Computed values

compound, symmetry, case, theory, result
NaCdBSe3, Cc, -, "r²SCAN, static, by perturbation theory", static powder d_eff 19.84 pm/V; largest zero-frequency second-harmonic coefficient d for co-polarized fields 38.10 pm/V
Si2Te3, Cm, (001) surface, r2SCAN, E_surf 0.0 J/m^2
ZnGa3Al3, R3, -, r2SCAN, "v_F (rms) 14.20 10⁵ m/s; plasma frequency ω_p along a 10.71 eV; ω_p,b 10.71 eV; plasma frequency ω_p along c 10.50 eV"
SiAs12O20, I-4, -, HSEsol, theoretical minimum direct band gap 4.79 eV; theoretical density 3.58 g cm⁻³; formation energy ΔE_cp relative to the most competing phases 35 meV atom⁻¹
Ir3Si2, P-3m1, -, r2SCAN, K_0 264 GPa
LaO(O3), Pmn2_1, -, HSE06, theoretical E_gap 2.8 eV
MgZn4InGaO8 (11-23), R3m, -, r2SCAN, E_surf 1.3 J/m^2
Ba4CuGaN4, Cmmm, (131) surface, r²SCAN+rVV10, WF 2.3 eV
K3NaMg2Si2O8 (101), Pca2_1, -, r²SCAN+rVV10, E_surf 0.9 J/m^2
nickel beryllium silicide Ni2BeSi2, P-3m1, -, r2SCAN, atomic volume 11 Å³ per atom
mercury indium aluminum selenide HgInAlSe4, I-4, -, HSE06+D3, atomic volume 26 Å³ per atom
Zn2AsBr, I-42d, -, HSE06+D3, magnetic moment 0.0 μB per atom
Li7V2O6F3, C2/m, -, "r²SCAN+U, at 300 K with vibrations", atomic volume at 300 K with phonon contributions (r2SCAN+U) 8.63 Å³ per atom
Zr2SiS2, P4/nmm, -, r2SCAN, K_0 103 GPa
C14H24 (11-1), C2/m, -, r²SCAN+rVV10, E_surf 0.1 J/m^2
Sc2Pt6Ga15, Cmcm, element: Sc, "a learned potential, harmonic, on a structure that the potential relaxed and DFT didn't", "lowest zone-center optical phonon frequency (MLIP, imaginary shown as negative) 40 cm^-1; MLIP highest zone-center phonon frequency without the non-analytical correction 266 cm^-1; lowest phonon frequency at cell-doubling wavevectors from a machine-learning potential (negative if imaginary) 23 cm^-1; frequency of the most unstable phonon mode with a machine-learned interatomic potential (negative, or 0 if all modes are stable) 0 cm^-1; upper limit of the phonon spectrum predicted by an ML potential 266 cm^-1; first moment of the normalised phonon DOS from a machine-learned potential 151 cm^-1"
titanium zinc nitride Ti2Zn2N, P-3m1, -, r²SCAN+D4, K_0 139 GPa
Mg2CdSeS2, Cmc2_1, -, r²SCAN+rVV10, K_0 58 GPa
PON, I4_1/a, -, r2SCAN, "α_V/3 at 300 K (r2SCAN, full QHA) 5.0 ×10⁻⁶ K⁻¹; degree of cancellation of the positive thermal expansivity contribution by negative-γ phonon modes at T = 300 K (r2SCAN meta-GGA) 32 %"
Mg5Ge2N6, Pmma, -, HSE06, magnetic moment 0.0 μB per atom
potassium nickel cobalt oxide KNi2CoO6, C2/c, -, r²SCAN+U, "4-phonon to total scattering rate ratio τ_4ph⁻¹/τ_tot⁻¹ for heat-carrying modes (phonon BTE, r2SCAN+U, 300 K) 9.4 %"
magnesium manganese copper antimonide Mg2MnCu3Sb3, Imm2, "double counting: fixed, bands: r2scan, kelvin: 600", "r²SCAN+DMFT at 600 K with a fixed double counting, paramagnetic, with an assumed rate for phonons", electrical resistivity at 600 K from dynamical mean-field theory 311 μΩ-cm
copper magnesium oxide CuMg5O6, C2, -, r²SCAN+U, theoretical density 4.16 g cm⁻³; formation energy ΔE_cp relative to the most competing phases 17 meV atom⁻¹
MnAg3, Pm-3m, -, r2SCAN, ρλ product 10.3 10⁻¹⁶ Ω m²; resistivity–mean free path product along the most favorable axis 10.3 10⁻¹⁶ Ω m²; (ρλ)_max (worst axis) 10.3 10⁻¹⁶ Ω m²; degree of current spin polarization (negative when minority-spin dominated) 0.00 %
magnesium zinc antimonide MgZnSb4, P2_1/c, -, r²SCAN+rVV10, atomic volume 33 Å³ per atom
barium aluminum niobium oxide Ba4AlNbO8, Cmmm, -, r2SCAN, E_f -3.1 eV/atom
magnesium cobalt germanide MgCoGe, P4/nmm, -, r2SCAN, E_f -0.2 eV/atom
beryllium aluminum fluoride BeAlF5, C2/c, -, r2SCAN, theoretical density 2.91 g cm⁻³; formation energy ΔE_cp relative to the most competing phases 5 meV atom⁻¹; crystal binding energy relative to isolated atoms 5.39 eV/atom
PtPS, Pbcn, -, r2SCAN, atomic volume 19 Å³ per atom
intermetallic PtCu6Au, Fm-3m, -, r2SCAN, G-modulus 66 GPa; elastic modulus (E) 177 GPa
intermetallic RuZn6, Fm-3m, treated as non-magnetic, r2SCAN, E_f -0.2 eV/atom
TiGe2O6, P42/mnm, -, HSE06, theoretical minimum direct band gap 3.31 eV; theoretical E_g (with SOC) 3.31 eV; theoretical density 5.54 g cm⁻³; formation energy ΔE_cp relative to the most competing phases 39 meV atom⁻¹